Calculated properties

* gaseous Se(SiMe3)F, name: fluoro(trimethylsilyl)selenium: ωB97M-V//ωB97X-D3(BJ) Se 4p contribution to the orbital occupied by the extra electron in the rearranged anion 95 %, RMS orbital radius r$_{rms}$ of the additional electron in the rearranged negative ion 1.6 Å